Calculations on Tl3La2HoSe6 (space group C2/m) with r2SCAN+rVV10 shifted to the HSE06 gap (remark: 4f levels left out) yield a calculated optical absorption onset relative to E$_g$ of 1.00 eV, an absorption threshold for vertical transitions at α = 10 μm⁻¹ of 3.48 eV, a direct absorption coefficient at 589 nm of 0.00 per μm and a theoretical maximum power conversion efficiency of a 0.5 μm thick solar cell from direct absorption of 4.3 %.
With DFT-r2SCAN, we obtain for tetragonal MoNiPt$_2$ (space group I4/mmm) a calculated energy band gap of 0.00 eV.